Crystal	System	Method	Remark	Transition level above valence band of InP (+4/+3) [eV]	Transition level above valence band of InP (+3/+2) [eV]	Transition level above valence band of InP (+2/+1) [eV]	Transition level above valence band of InP (+1/0) [eV]
substitutional In on the P site near the In-terminated InP(001) surface covered with Al₂O₃	1.1 Å into the InP from interface 2, the lower cation-terminated (001) face of InP against Al2O3, at a site bonded to 4 In	HISS	one site in one model; a metastable level in HSE06; includes a wider rearrangement of the stack; the same calculation in HSE06 missed its lab check	0.19	0.20	1.27	0.93